Calculated properties

Crystal, Symmetry, System, Method, Remark, Result
RbLi3BeO3, Cmcm, -, r2SCAN meta-GGA, -, formation energy -2.10 eV atom⁻¹
Ge2SiO6, C2, -, r2SCANh, -, atomic volume 13.2 Å³ per atom
Os2CeSi2, I4/mmm, -, r2SCAN meta-GGA, -, magnetic moment per atom 0.20 μB per atom
Er3LaS6, P21/m, -, GW (G0W0 from r2SCAN), 4f levels left out, calculated energy band gap 2.33 eV
YWC2, P63/mmc, -, DFT (PBE), -, formation energy -0.14 eV atom⁻¹
WVSe2Cl2, P3m1, -, r2SCAN+rVV10, -, atomic volume 20.7 Å³ per atom
SnAuY, R3m, pair: Sn Y, "PET-MAD, in a cluster expansion on structures that the potential relaxed and DFT didn't", or higher, order–disorder transition temperature from an MLIP-based cluster expansion 4000 K; temperature of complete disorder from a cluster expansion fitted to a machine-learned potential 4000 K
SnRb, C2/c, -, r2SCAN meta-GGA, -, magnetic moment per atom 0.00 μB per atom
Pb2Mn7O9, Imm2, transition: Curie, r2SCAN linear response, -, paramagnetic Curie temperature θp from linear-response theory -1216 K
SrCr2O7, Cmme, no spin, r2SCAN meta-GGA, -, formation energy -2.19 eV atom⁻¹
GdAlO3, R-3c, -, r2SCAN meta-GGA, -, magnetic moment per atom 0.00 μB per atom
Ca2Mn3O8, C2/m, -, r2SCAN+U+rVV10, -, crystal density 4.17 g/cm³; formation energy ΔEcp relative to the most competing phases -34 meV atom⁻¹
NiSc5Si2, Amm2, -, r2SCAN meta-GGA, -, atomic volume 19.4 Å³ per atom
MnCoZnO3, Cc, -, r2SCAN+U, -, largest atom-resolved magnetic moment 4.00 μ_B; spontaneous magnetization 0.00 T; E(lowest non-FM order) − E(FM) -79 meV per magnetic atom
Cs2MgCo2Se4, P42/nnm, -, a study of an altermagnet's splitting in HSE06 (with r2SCAN+rVV10's k-mesh correction), from a coarse k-mesh, mean AM spin splitting at the HSE06 level 0.096 eV
FePbAs, Pmma, -, r2SCAN meta-GGA, -, formation energy 0.05 eV atom⁻¹
InRh6NdB2, P4/mmm, -, r2SCAN meta-GGA, 4f moments left out; the magnetic order is undecided, magnetic moment per atom 0.10 μB per atom
Mg2TiO6Te, R-3, -, r2SCAN+rVV10, -, formation energy -2.60 eV atom⁻¹
zirconium monohydride, Pm-3, -, r2SCAN meta-GGA, -, crystal density 6.14 g/cm³; formation energy ΔEcp relative to the most competing phases 68 meV atom⁻¹; cohesive energy per atom 4.43 eV atom⁻¹; DOS at the Fermi level 0.21 per eV per atom
PdK2As2, Cmcm, -, HSE06 with spin-orbit coupling, -, calculated energy band gap 1.56 eV
SrCuSi3, I4mm, -, r2SCAN meta-GGA, -, crystal density 4.36 g/cm³; cohesive energy per atom 4.22 eV atom⁻¹; DOS at the Fermi level 0.19 per eV per atom
AlRbH2, Pnma, -, r2SCAN meta-GGA, -, atomic volume 21.3 Å³ per atom
W2ScCuO8, P1, -, r2SCAN meta-GGA, -, formation energy -2.41 eV atom⁻¹
Tl3Rh4Dy, Im-3m, -, r2SCAN meta-GGA, -, atomic volume 17.9 Å³ per atom